First-principles data

compound & system & theory & remark & total nickel spin population [electrons] & total silicon spin population [electrons] \\
\hline
diamond cubic silicon & Ni on a lattice site, -1 charge state, S = 1/2, symmetry close to Cs & DFT-HSE06 & not the lowest state that a search found; the ground state is unsure & 0.58 & 0.42 \\